Calculated properties

| Crystal | Symmetry | Case | Method | Result |
|---|---|---|---|---|
| CoAl5 | P3m1, #156 | - | r²SCAN | lattice constant a 2.791 Å; c-axis lattice parameter 25.96 Å |
| CaTiN2 | Pmmn, #59 | substitutional phosphorus impurity at the nitrogen site (6-fold site), 1 in 16 | r²SCAN | lattice constant a 3.747 Å; lattice parameter b 3.851 Å; c-axis lattice parameter 7.706 Å; mean shortest interatomic distance from the doping site 2.273 Å; atomic volume change ΔΩ/Ω0 4.074 % |
| 1T-ZrTe2 | P-3m1, #164 | substitutional lithium impurity at the zirconium site, 1 in 9 | r2SCAN+rVV10 | lattice constant a 3.991 Å; c-axis lattice parameter 6.624 Å; average nearest-neighbor distance at the 6-coordinate dopant site 2.945 Å; atomic volume change ΔΩ/Ω0 -1.129 % |
| GdNbO4 | C2/c, #15 | substitutional silver impurity at the niobium site, 1 in 4 | PBEsol | lattice constant a 6.932 Å; lattice parameter b 10.93 Å; c-axis lattice parameter 5.067 Å; average nearest-neighbor distance at the 4-coordinate dopant site 2.000 Å; atomic volume change ΔΩ/Ω0 -0.194 % |
| X1-La2SiO5 | - | substitutional yttrium impurity at the lanthanum site (8-fold site), 1 in 8 | HSE06 | lattice constant a 9.191 Å; lattice parameter b 7.717 Å; c-axis lattice parameter 6.911 Å; average nearest-neighbor distance at the 8-coordinate dopant site 2.442 Å; atomic volume change ΔΩ/Ω0 -1.483 % |
| Ni5InSe | P4/mmm | - | r²SCAN | lattice constant a 3.724 Å; c-axis lattice parameter 6.553 Å |
| Zr2PdNiCu2In2 | P-4m2, #115 | substitutional cadmium impurity at the copper site (site 2 of 2), 1 in 8 | r²SCAN | lattice constant a 4.530 Å; c-axis lattice parameter 6.513 Å; average nearest-neighbor distance at the 8-coordinate dopant site 2.913 Å; atomic volume change ΔΩ/Ω0 1.528 % |
| Ca2MgAl3 | R-3m | - | r²SCAN | lattice constant a 5.779 Å; c-axis lattice parameter 14.06 Å |
| Mg2Cd4Hg2AsTe7 | P1, #1 | close pair | r²SCAN | lattice constant a 9.103 Å; lattice parameter b 9.127 Å; c-axis lattice parameter 14.53 Å; d_min(As–As) 4.269 Å |
| Ra2CuInO4 | P4/mmm | Ti substituting for In, 1 in 4 | r²SCAN | lattice constant a 4.217 Å; c-axis lattice parameter 8.113 Å; average nearest-neighbor distance at the 6-coordinate dopant site 2.008 Å; atomic volume change ΔΩ/Ω0 -1.947 % |
| ordered Sn0.25Si0.25Ge0.5 | Pmc2_1, #26 | - | r²SCAN | lattice constant a 4.095 Å; lattice parameter b 7.117 Å; c-axis lattice parameter 6.778 Å |
| IrNiCuAl3 | P4mm, #99 | - | r²SCAN | lattice constant a 2.948 Å; c-axis lattice parameter 8.756 Å; ρ 8.626 g/cm3; average nearest-neighbor distance 2.528 Å; mean interatomic distance between aluminum and its 8 nearest neighbouring atoms 2.545 Å |
| Zr6PtIn | Pm-3, #200 | - | r²SCAN | lattice constant a 5.534 Å |
| BeV2O6 | C2 | N substituting for O (site 3 of 3), 8.33% N | r²SCAN | lattice constant a 9.225 Å; lattice parameter b 3.696 Å; c-axis lattice parameter 6.284 Å; average nearest-neighbor distance at the 3-coordinate dopant site 1.971 Å; atomic volume change ΔΩ/Ω0 1.556 % |
| YRhF6 | R-3 | - | r²SCAN | lattice constant a 5.273 Å; c-axis lattice parameter 14.60 Å |
| InAu2Sb | P4/mmm, #123 | - | r²SCAN | lattice constant a 4.013 Å; c-axis lattice parameter 5.719 Å |